Computed values

Mn₂Ga₅ intermetallic in P4/mbm, #127, (100) surface plane, 4.3 Å slab
functional: HSE06
remark: doubtful: it includes the strain energy of another functional's geometry
surface energy γ: 0.85 J/m²

Ba2WO5 in Pnma, Sn substituting for W, 1 in 4
functional: PBEsol
net spin magnetization integrated over the cell: 2 Bohr magnetons
largest local magnetic moment (spin contribution): 0.346 Bohr magnetons

scheelite WCaO₄
functional: r2SCAN
lattice constant a: 5.258 Å
unit-cell edge length c: 11.36 Å
measured: a = 5.242, c = 11.372 Å (scheelite, 298 K, X-ray diffraction)

BaCu2InS4 in I-42m, neutral Ba vacancy, 32-atom cell, from the pure elements
functional: PBEsol
ΔE_f: 6.17 eV

V5Al3 in C2/m, Mo substituting for V (next to 4 Al and 8 V), 1 in 20
functional: HSE03+SOC
density of states within about 0.4 eV of the Fermi energy: 0.569 states/eV per atom

Sr5Ca3Si4 in Pm, neutral Sr vacancy (site 1 of 5), 24-atom cell
functional: r2SCAN+D3(BJ)-ATM
calculated width of the largest electronic gap close to E_F: 0.691 eV
calculated energy gap between occupied and unoccupied states: 0.000 eV

strontium silver aluminum silicide (SrAgAl₂Si) in Imm2, #44, (100) surface plane, 8.4 Å slab
functional: LDA
density of states within about 0.2 eV of the Fermi energy: 0.440 states/eV per atom

Al₂In₂PSb₃ in P1, #1
functional: HISS
calculated width of the largest electronic gap close to E_F: 1.235 eV
calculated energy gap between occupied and unoccupied states: 1.235 eV